First-principles data

At the r²SCAN level, an O atom (bonded to 1 In, 1 Ga and 1 Zn at 1.85 to 2.19 Å) in amorphous In-Ga-Zn oxide (In:Ga:Zn = 3:1:2) (defect-free, quenched sample 1) (remark: such values missed their lab check; a learned potential made the glass; the sign means little, as η is near 1) shows a nuclear quadrupole coupling constant C_Q of ¹⁷O of 4.73 MHz and a quadrupole asymmetry parameter η of 1. At the HSE06 on r2SCAN geometries level, an O atom (bonded to 1 In, 1 Ga and 1 Zn; 3.29 Å from the defect) at an O vacancy holding two H (charge +2; as one H on metal and a hydroxyl; the missing O was bonded to 1 In, 1 Ga and 2 Zn; nearest metals Ga at 1.7 Å, Zn at 2.1 Å, Zn at 2.3 Å, In at 2.8 Å and Ga at 3.5 Å) in a-InGaZnO (In:Ga:Zn = 1:3:2) (remark: such values missed their lab check; a learned potential made the glass) shows a nuclear quadrupole coupling constant C_Q of ¹⁷O of 5.36 MHz. According to ωB97M-V//ωB97X-D3(BJ), gaseous GaOF (name: fluorooxogallium) has an energy change of the cation on relaxation from the neutral geometry of -0.22 eV and an energy of the relaxed anion relative to the anion at the neutral geometry of -0.84 eV. According to r2SCAN with semicore states, a Zn atom (bonded to 5 O at 2.00 to 2.17 Å) in amorphous In-Zn oxide (In:Zn = 1:3) (defect-free, quenched sample 3) (remark: such values missed their lab check; a learned potential made the glass) has a ⁶⁷Zn NMR quadrupolar coupling parameter C_Q of -4.4 MHz. At the HSE06 on r2SCAN+rVV10 geometries level, a 4-layer stack of InSe in AbbA BccB AbbA BaaB stacking (sites lettered from the bottom, anions in capitals) (remark: not checked against measurements) shows a layer-projected weight of the conduction band minimum (CBM) on layer 1 from the bottom of 19 %, a layer-projected weight of the conduction band minimum (CBM) on layer 2 from the bottom of 32 %, a layer-projected weight of the conduction band minimum (CBM) on layer 3 from the bottom of 30 % and a layer-projected weight of the conduction band minimum (CBM) on layer 4 from the bottom of 18 %. At the r2SCAN on r2SCAN+rVV10 geometries level, the reaction Si-F + H2O → Si-OH + HF of one molecule with one Si-F bond in 7 at.% F-doped silica glass (SiOF) modeled as Si36F8O68 (at the bond with the lowest transition state found) (remark: barely checked against measurements; the glass is a bond-switching model; probably about 0.2 eV too low, to judge by coupled cluster on molecules) shows an energy barrier relative to the most stable pre-reaction complex at the bond of 0.39 eV. At the transition-state theory on r2SCAN+rVV10 level, the reaction Si-H + H2O → Si-OH + H2 of one molecule with one Si-H bond in SiN:H (amorphous, H content 20 at.%, model Si44N62H26) (at one 1.48 Å bond picked as typical, with the attacked Si bonded to H at 1.48, N at 1.73, N at 1.74 and N at 1.81 Å, and the leaving H to 1 Si) (remark: not checked against measurements; the glass is a bond-switching model; no tunnelling or back reaction) shows a base-10 logarithm of the ZPE-inclusive rate prefactor in s⁻¹ at 25 °C of 13.9, a common logarithm of the rate constant in s⁻¹ at T = 400 °C, given a molecule neighboring the bond of -4.3, a log10 of the reaction rate per bond in s⁻¹ at 400 °C, in equilibrium with the gas at 1 bar of -7.5, a base-10 logarithm of the ZPE-inclusive rate prefactor in s⁻¹ at 400 °C of 13.2, a common logarithm of the rate constant in s⁻¹ at T = 900 °C, given a molecule neighboring the bond of 3.0 and a log10 of the reaction rate per bond in s⁻¹ at 900 °C, in equilibrium with the gas at 1 bar of -2.1. According to PBEsol on rescaled r2SCAN geometries, a self-supporting film (orientation (0001), thickness 2.99 nm) of hexagonal ruthenium metal (P6_3/mmc) (14 atomic layers, with 7.9 N atoms/nm² adsorbed in an ordered layer on the top face, 300 K, current along [1-100]) (remark: not checked against measurements) has a G_ball/W of 51.1 G₀/nm, a specific ballistic conductance Gb/A of 1.33 ×10¹⁵ S/m², a Sharvin conductance per unit area relative to the bulk value of 0.942, a relative conductivity σ/σ_bulk (constant-τ approximation, same τ for both) of 0.720 and a G_bal/G_bal,clean along the same crystal direction of 0.902. At the transition-state theory on r2SCAN+rVV10 level, the reaction BuCCH → C6H9* + H* (by C-H scission, opening one of the surface's Si-O bonds; BuCCH = 1-hexyne) on amorphous SiO2 with 4.1 OH per nm² (1.45 nm² cell, gas at 10 Pa) (remark: this method missed its lab check on sticking probabilities; a higher saddle may lie on the way; one patch of a glass that a learned potential made; the slab has a lower form; with estimated vibrations) shows a log10 of the prefactor of the reaction from the adsorbed state in s⁻¹ at 250 °C of 11.5 and a log10(k/s⁻¹) from the adsorbed state at 250 °C of -7.4. According to ωB97M-V//ωB97X-D3(BJ), the gas-phase dissociative electron attachment e⁻ + SiH2(CO) → SiH2⁻ + CO (remark: not checked against measurements) has a thermochemical threshold at 0 K of -0.03 eV. According to RPBE//rev-vdW-DF2, Co/Si-terminated CoSi(100): SiHOC(CH3)(CHC(CH3)(O))* -> SiOC(CH3)(CHC(CH3)(O))* + H* (remark: not checked against measurements) has a reaction energy E_rxn, non-interacting separate adsorbates of 0.18 eV. According to DD-RSH-CAM, interstitial Cu in HfZrO4 (P21) (an ordered alloy) has a minimum Cu–O interatomic distance in charge state +3 of 1.85 angstrom, a minimum Cu–O interatomic distance in charge state +2 of 1.86 angstrom, a minimum Cu–O interatomic distance in charge state +1 of 1.90 angstrom and a minimum Cu–O interatomic distance in charge state -1 of 2.00 angstrom. At the r²SCAN level, N on C's site next to a vacancy of C in 4H-SiC (P63mc) (4H polytype, charge -1, on the C site with 4 Si at 1.89 Å and the C site with 4 Si at 1.88 to 1.90 Å) shows a mean Bader charge per atom for 2 C atoms lying 3.6 Å from the defect center of -2.76 e, a Bader atomic charge at a single C site (distance to defect centre: 3.8 Å) of -2.74 e, a mean Bader charge per atom for 2 C atoms lying 4.0 Å from the defect center of -2.69 e, a mean Bader charge per atom for 2 C atoms lying 4.3 Å from the defect center of -2.75 e, a mean Bader charge per atom for 2 C atoms lying 4.4 Å from the defect center of -2.74 e and a Bader atomic charge at a single C site (distance to defect centre: 4.7 Å) of -2.70 e. At the rev-vdW-DF2//r2SCAN+rVV10 level, the reaction SiMe3* → SiMe2* + Me* (further dissociation; following SiMe3(NMe2) → SiMe3* + NMe2*; the grafted Si is bonded to one Ir of the surface) on bare Ir(111) (1.02 nm² cell) (remark: not checked against measurements) shows an Ea (relative to the path's starting point) of 0.41 eV and a barrier for the reverse reaction of 0.28 eV. At the binary-encounter-Bethe (BEB) theory on Hartree-Fock orbitals with an ωB97M-V threshold level, gaseous OsF2 (name: osmium difluoride) (remark: not checked against measurements; Hartree-Fock's electronic state may differ from DFT's) shows an electron-impact TICS at 100 eV of 6.71 Å², an electron-impact TICS at 200 eV of 5.94 Å², an electron-impact TICS at 500 eV of 3.83 Å² and an electron-impact TICS at 1000 eV of 2.42 Å². According to ωB97M-V//ωB97X-D3(BJ), the gas-phase dissociation CFCl2 → CCl2 + F (remark: not checked against measurements) has a D_0 of 4.15 eV.